amorphous SiO2 with 4.1 × 10¹⁴ F atoms/cm², etch step (*O)3SiF + FNO(g) → (*O)2SiF2 + *ONO (FNO breaking the Si-O back bond), Si site with initial bond lengths Si-F 1.56 Å and Si-O 1.61, 1.62, 1.64 Å, breaking the 1.64 Å bond, 1.45 nm² cell by r²SCAN+rVV10 (remark: one patch of a glass that a learned potential made; one site of one small amorphous model; the surface is metastable, as it has a lower form) -> Si-F distance at the transition state (a bond that the reaction forms) 1.64 Å, O-N distance at the transition state (a bond that the reaction forms) 1.90 Å, fluorine–nitrogen separation in the transition state for the bond that breaks 2.26 angstrom, silicon–oxygen separation in the transition state for the bond that breaks 1.98 angstrom